r2SCAN on HSE06 geometries run on bixbyite In₂O₃, Ca substitutional on In, charge 0, spin 1/2, on the In site with 6 O at a mean 2.18 Å, about C1 symmetry (remark: a lower, rearranged state exists) finished: net unpaired spin on all calcium atoms combined = 0.00 electrons, net unpaired spin on all indium atoms combined = -0.03 electrons, net unpaired spin on all oxygen atoms combined = 1.03 electrons